DFT results

formula	space group	case	functional	remark	result
P1 Rh1 Ru1	F-43m, cubic	-	BLYP	-	softest optical mode frequency at q = 0 (negative if unstable) 185.1 1/cm
InB4N3As2	R3m	-	MACE-MPA-0 (machine-learned potential)	doubtful: it relaxed to a cell whose proportions differ from the given one's by over 8%	elastic stiffness constant C11 174.4 GPa; elastic stiffness constant C12 193.3 GPa; elastic stiffness constant C13 119.1 GPa; elastic stiffness constant C33 380.7 GPa; elastic stiffness constant C44 73.99 GPa
KLaTl2I6	R3	-	PBEsol+D3(BJ)	doubtful: it includes the strain energy of another functional's geometry	formation energy from the elements -1.4 eV atom⁻¹
Hf1 Pd1 Zr2	P4/mmm, tetragonal	-	PBEsol	-	atomic volume 20 Å³ per atom
Cd4 S7 Zn3	R3m, rhombohedral	-	Stillinger-Weber (force field)	-	atomic volume 22 Å³ per atom
Ba2 Ir1 O6 Zn1	Fm-3m, cubic	under biaxial strain of -1% in the (001) plane	r²SCAN	not the ground state	net magnetic moment μ 0.3 μB per atom
Cs1 Rb1 Se1 Te1	P3m1, trigonal	-	MGGAC	-	hole eff. mass (directional harmonic avg.) 2.150 m0
Ca1 Se4 Sn1 Sr2	P2/m, monoclinic	-	PBEsol	-	computed band gap 1.6 eV
Cd1 Mg1 O4 Zn2	R3m, rhombohedral	-	SevenNet-l3i5 (machine-learned potential)	-	G_Hill 32.60 GPa; E_Hill 89.42 GPa; elastic stiffness constant C11 168.6 GPa; elastic stiffness constant C12 87.02 GPa; elastic stiffness constant C13 80.81 GPa; elastic stiffness constant C33 214.2 GPa
Br5 Ca1 Cl1 Sb1 Tl1	P1, triclinic	-	LDA	doubtful: it includes the strain energy of another functional's geometry	ΔE_mix vs. P312 CaTlSbCl6 and P312 CaTlSbBr6 -0.084 meV atom⁻¹
Lu4 Mg1 N2 Ti2 Zn1	I4/mmm, tetragonal	-	HISS	-	density of states N(E) averaged over approximately E_F ± 0.2 eV 0.663 states/eV per atom
FeSi-type RuGe	-	under biaxial strain of +2.25% in the (111) plane	HSE06	-	atomic volume 15 Å³ per atom